Computed values

| compound | space group | functional | remark | result |
|---|---|---|---|---|
| Ta5Rh2 | I4/mmm | HSE06 | without LO-TO splitting | top zone-centre optical mode 208 cm^-1 |
| Ga2AlN2P | Imm2 | r2SCAN0 | - | calculated band-gap energy 2.0 eV |